DFT results

| compound | symmetry | system | functional | result |
|---|---|---|---|---|
| Li3Ag2Cu | Amm2 | - | r2SCAN meta-GGA | longest Ag bond length in the first coordination shell 2.874 Å |
| orthorhombic Ni2AgCu6Sn3 | Imm2 | under 5 GPa | r2SCAN meta-GGA | longest Ag bond length in the first coordination shell 2.763 Å; volumetric change -3.386 % |
| triclinic Ag2CuPO4 | P1 | -1.6% strain applied along the [001] axis | HSE06 hybrid DFT | longest Ag bond length in the first coordination shell 2.756 Å |
| MnAg2 | C2/m | +1% biaxial strain in the (010) plane | DFT (PBEsol) | longest Ag bond length in the first coordination shell 2.937 Å; ε_zz (z normal to the (010) plane) -1.531 % |
| monoclinic Pt2NiAgCo8 | P2/m | +2% strain applied along the [010] axis | DFT (PBEsol) | longest Ag bond length in the first coordination shell 2.707 Å; avg. transverse strain ε_T -0.794 % |
| AgCu2In5 | Cm | -1.6% biaxial strain in the (001) plane | r2SCAN meta-GGA | longest Ag bond length in the first coordination shell 3.111 Å; ε_zz (z normal to the (001) plane) 3.274 % |
| orthorhombic AgRu2Al3In | Amm2 | biaxially strained by +2.4% in the (001) plane | r2SCAN meta-GGA | longest Ag bond length in the first coordination shell 3.355 Å; ε_zz (z normal to the (001) plane) -2.506 % |
| Mg4La2AuAg | Amm2 | - | r2SCAN meta-GGA | longest Ag bond length in the first coordination shell 3.265 Å |
| Ag2PdO2 | Immm | +2% biaxial strain in the (010) plane | r2SCAN meta-GGA | longest Ag bond length in the first coordination shell 2.246 Å; ε_zz (z normal to the (010) plane) -1.491 % |
| triclinic Ag2HgGeSOTe2 | P1 | - | DFT (PBEsol) | longest Ag bond length in the first coordination shell 2.962 Å |
| Ag2Cu3CoSn2 | Pm | at 8 GPa | r2SCAN meta-GGA | longest Ag bond length in the first coordination shell 3.036 Å; volumetric change -5.702 % |
| orthorhombic CoAg2Ni6Cu6 | Fmm2 | under 4 GPa | DFT (PBEsol) | longest Ag bond length in the first coordination shell 2.681 Å; volumetric change -2.095 % |
| Au3Ag4 | Immm | +0.75% uniaxial strain along [100] | r2SCAN meta-GGA | longest Ag bond length in the first coordination shell 2.926 Å; avg. transverse strain ε_T -0.291 % |
| Ag2Zn2AlGaSe6 | P1 | -3% uniaxial strain along [010] | HSE06 hybrid DFT | longest Ag bond length in the first coordination shell 2.655 Å; avg. transverse strain ε_T 1.009 % |
| monoclinic Au8AgSn2 | C2/m | -0.5% strain applied along the [100] axis | DFT (PBEsol) | longest Ag bond length in the first coordination shell 2.933 Å; avg. transverse strain ε_T 0.193 % |
| monoclinic Ag3P11 | Cm | under 4.5 GPa | HSE06 hybrid DFT | longest Ag bond length in the first coordination shell 2.555 Å; volumetric change -6.674 % |